Calculated properties

Crystal & Space group & System & Method & Remark & Result \\
\hline
Fe2PdNi & I4/mmm & (100) surface, 3.6 Å film & HSE06 & - & electron work function 4.32 eV \\
Hf$_{2}$PtPb & P4/mmm, no. 123 & - & GGA-PBEsol & - & V/N 19.5 Å^3/atom \\
Ga$_{2}$O$_{3}$ & R3m, no. 160 & - & r²SCAN & - & lattice parameter a 3.151 Å; unit-cell edge length c 17.90 Å \\
MgIrZn$_{2}$ & I-4m2, no. 119 & - & optB88-vdW & - & DOS within ~0.4 eV of E$_{F}$ 0.354 states/eV per atom \\
CrGe & - & film, in (10-10) orientation,, approximately 12 Å thick, with Ga on the outermost Ge sites & GGA-PBEsol & - & DOS within ~0.2 eV of E$_{F}$ 0.766 states/eV per atom \\
Hf2V3Fe & R-3m & Sc substituting for Hf, 1 in 8 & optB88-vdW & doubtful: it includes the strain energy of another functional's geometry & substitution energy E$_{sub}$ 0.58 eV \\
Rb$_{2}$PdF$_{3}$Cl & Amm2, no. 38 & - & GGA-PBEsol & - & Θ$_{D}$ (elastic) 189.3 K \\
Rb$_{2}$MnF$_{5}$ & P4/mmm, no. 123 & Ge at the Mn position, on 1 of 4 sublattice sites & GGA-PBEsol & - & lattice parameter a 6.107 Å; unit-cell edge length c 4.097 Å; average bond length at the dopant site (6 nearest neighbors) 1.818 Å; relative change in volume per atom 2.118 % \\
RhNbSe2Te2 & Pm & sheet, 2 layers & MVS & doubtful & electron work function 5.45 eV \\
FeCo$_{5}$ & R32, no. 155 & - & r²SCAN & - & DOS within ~0.4 eV of E$_{F}$ 0.904 states/eV per atom; spin polarization around the Fermi energy -74.13 %; largest local magnetic moment (spin contribution) 2.825 Bohr magnetons \\
YIrBi & P31m, no. 157 & Hf at the Y position, on 1 of 9 sublattice sites & r2SCAN+SOC & doubtful: it includes the strain energy of another functional's geometry & substitution energy E$_{sub}$ 0.59 eV \\
GdTlSe$_{2}$ & R-3m, no. 166 & - & MGGAC & - & largest local magnetic moment (spin contribution) 6.817 Bohr magnetons \\
Ti$_{2}$ZnGe$_{3}$ & - & film, in (110) orientation,, ≈8-Å-thick layer with the outermost Ti substituted by Mn, indices in the ordered crystal's lattice basis & GGA-PBEsol & - & electron work function 4.52 eV \\
Zn$_{2}$In$_{3}$ & P4/mbm, no. 127 & - & LDA & - & V/N 20.5 Å^3/atom \\
Pt$_{2}$B & P6$_{3}$/mmc, no. 194 & - & r²SCAN & - & DOS within ~0.4 eV of E$_{F}$ 0.463 states/eV per atom \\
SrAu$_{4}$As$_{2}$ & P4$_{2}$/mnm, no. 136 & neutral Au-on-As antisite defect, supercell size: 28 atoms & r²SCAN & - & DOS within ~0.4 eV of E$_{F}$ 0.260 states/eV per atom \\
TiNiZnIn & F-43m, no. 216 & - & r²SCAN & - & lattice parameter a 6.222 Å \\
TiFe$_{2}$Al & P4/mmm, no. 123 & - & GGA-PBEsol & - & DOS within ~0.4 eV of E$_{F}$ 0.955 states/eV per atom; largest local magnetic moment (spin contribution) 0.448 Bohr magnetons \\
TaPd$_{2}$ (100) & Immm, no. 71 & 4.3 Å slab & r²SCAN & - & surface formation energy 2.36 J m-2 \\
Au$_{4}$Ag$_{3}$In$_{2}$ & C2/m, no. 12 & - & GGA-PBEsol & - & V/N 17.7 Å^3/atom \\
Zn3S2Te & P63mc & (10-10) surface, 10.3 Å film & HSE03+SOC & - & theoretical minimum vertical band gap 1.088 eV \\
YCo$_{4}$Ni$_{8}$ & C2/m, no. 12 & neutral Co vacancy, supercell size: 26 atoms & GGA-PBEsol & - & DOS within ~0.4 eV of E$_{F}$ 1.390 states/eV per atom; spin polarization around the Fermi energy -63.16 %; total spin magnetic moment of the cell 18.56 Bohr magnetons; largest local magnetic moment (spin contribution) 1.633 Bohr magnetons \\
BaAu$_{2}$Sn$_{2}$ (100) & P4/nmm, no. 129 & 7.1 Å slab & GGA-PBEsol & - & electron work function 3.82 eV \\
IrNi$_{3}$CuAl$_{5}$ (110) & P4mm, no. 99 & 8.2 Å slab & r²SCAN & - & surface formation energy 1.70 J m-2 \\
Y3Sc2AlN6 & C2/m & (010) surface, 4.9 Å film & GGA-PBEsol & - & surface formation energy 2.72 J m-2 \\
SnGe$_{4}$Si (010) & Cm, no. 8 & 4.1 Å thick hydrogen-passivated film & HSE06 & - & theoretical minimum vertical band gap 2.637 eV; surface energy γ relative to the bulk crystal and gas-phase H$_{2}$ 0.254 J m-2 \\
Pt$_{2}$NiCuAl$_{2}$ & R3m, no. 160 & neutral Cu vacancy, vs. pure elements, 24 atoms/cell & vdW-DF2 & doubtful: it includes the strain energy of another functional's geometry & energy of formation 0.07 eV \\
Ca2TeF2 & I4/mmm & La substituting for Ca, 1 in 10 & HSE06 & doubtful: it includes the strain energy of another functional's geometry & substitution energy E$_{sub}$ 0.80 eV \\
Sr2Ir4InGe3 & C222 & Cu substituting for Ge (4-fold site), 1 in 9 & HSE06 & doubtful: it includes the strain energy of another functional's geometry & substitution energy E$_{sub}$ 0.73 eV \\
SrZn$_{2}$Al$_{5}$ & Immm, no. 71 & - & HSE03 & doubtful & DOS within ~0.4 eV of E$_{F}$ 0.235 states/eV per atom \\
Hg$_{3}$Se$_{2}$Te & Cc, no. 9 & Cl at the Te position, on 1 of 6 sublattice sites & HSE06 & doubtful: it includes the strain energy of another functional's geometry & substitution energy E$_{sub}$ -0.12 eV \\
Sb4Se5S & - & sheet & HSE06@PBE & doubtful & ionization potential (IP) 5.48 eV \\